* SnAuSr$_2$ (P2$_1$/m, monoclinic): r2SCAN meta-GGA Sr-4d N(E$_F$) per eV per Sr atom 0.43, Au-5d N(E$_F$) per eV per Au atom 0.059, Sn-5s N(E$_F$) per eV per Sn atom 0.025, Sn-5p N(E$_F$) per eV per Sn atom 0.85
* InGe$_2$SbTe$_5$ (P3m1, trigonal): r²SCAN+rVV10 Te-5s N(E$_F$) per eV per Te atom 0.010, Te-5p N(E$_F$) per eV per Te atom 0.30
* InPtMg$_3$ (Pmmn, orthorhombic): r2SCAN meta-GGA Pt-5d N(E$_F$) per eV per Pt atom 0.18, In-5s N(E$_F$) per eV per In atom 0.081, In-5p N(E$_F$) per eV per In atom 0.63
* Nb$_3$TaTi (C2/m, monoclinic): r2SCAN meta-GGA Ti-3d N(E$_F$) per eV per Ti atom 1.57, Ta-5d N(E$_F$) per eV per Ta atom 1.09, Nb-4d N(E$_F$) per eV per Nb atom 1.12
* IrNi$_2$ (Immm, orthorhombic): r2SCAN meta-GGA Ni-3d N(E$_F$) per eV per Ni atom 0.75, Ir-5d N(E$_F$) per eV per Ir atom 0.84
* Al$_3$AuMg$_3$Si$_2$ (P$\bar{6}$2m, hexagonal): r2SCAN meta-GGA Au-5d N(E$_F$) per eV per Au atom 0.065, Al-3p N(E$_F$) per eV per Al atom 0.17, Si-3p N(E$_F$) per eV per Si atom 0.16
* InIr$_2$Y$_3$ (P4/mmm, tetragonal): r2SCAN meta-GGA Y-4d N(E$_F$) per eV per Y atom 0.29, Ir-5d N(E$_F$) per eV per Ir atom 0.49, In-5s N(E$_F$) per eV per In atom 0.045, In-5p N(E$_F$) per eV per In atom 0.36
* Ti6FeP2 (P-62m): r2SCAN meta-GGA Ti-3d N(E$_F$) per eV per Ti atom 0.70, Fe-3d N(E$_F$) per eV per Fe atom 1.01, P-3p N(E$_F$) per eV per P atom 0.043
* Al$_3$Zn$_2$Ca$_2$ (C2/m, monoclinic): r2SCAN meta-GGA Ca-3d N(E$_F$) per eV per Ca atom 0.52, Zn-3d N(E$_F$) per eV per Zn atom 0.013, Al-3p N(E$_F$) per eV per Al atom 0.42
* RhFe$_3$ (P4/mmm, tetragonal): r2SCAN meta-GGA Fe-3d N(E$_F$) per eV per Fe atom 0.29, Rh-4d N(E$_F$) per eV per Rh atom 0.16
* BiInLa$_4$O (Cmcm, orthorhombic): r²SCAN+rVV10 La-5d N(E$_F$) per eV per La atom 0.86, La-4f N(E$_F$) per eV per La atom 0.11, In-5s N(E$_F$) per eV per In atom 0.017, In-5p N(E$_F$) per eV per In atom 0.58, Bi-6s N(E$_F$) per eV per Bi atom 0.007, Bi-6p N(E$_F$) per eV per Bi atom 0.084
* ordered Ag$_3$In$_{0.5}$Ga$_{0.5}$ (P4/mmm, tetragonal): r2SCAN meta-GGA Ag-4d N(E$_F$) per eV per Ag atom 0.050, In-5s N(E$_F$) per eV per In atom 0.11, In-5p N(E$_F$) per eV per In atom 0.50, Ga-4s N(E$_F$) per eV per Ga atom 0.11, Ga-4p N(E$_F$) per eV per Ga atom 0.57
* PtLa$_2$P$_2$ (P6$_3$/mmc, hexagonal): r2SCAN meta-GGA La-5d N(E$_F$) per eV per La atom 0.34, La-4f N(E$_F$) per eV per La atom 0.026, Pt-5d N(E$_F$) per eV per Pt atom 0.12, P-3p N(E$_F$) per eV per P atom 0.085
* GaIn$_2$Au$_2$ (P2$_1$/m, monoclinic): r2SCAN meta-GGA Au-5d N(E$_F$) per eV per Au atom 0.088, In-5s N(E$_F$) per eV per In atom 0.091, In-5p N(E$_F$) per eV per In atom 0.35, Ga-4s N(E$_F$) per eV per Ga atom 0.13, Ga-4p N(E$_F$) per eV per Ga atom 0.43
* Ce2PuO4Te (P4/mmm): r²SCAN+U Te-5p N(E$_F$) per eV per Te atom 0.035
* Mg2Rh5GaB2 (P4/mbm): r2SCAN meta-GGA Rh-4d N(E$_F$) per eV per Rh atom 0.30, Ga-4s N(E$_F$) per eV per Ga atom 0.014, Ga-4p N(E$_F$) per eV per Ga atom 0.21, B-2p N(E$_F$) per eV per B atom 0.15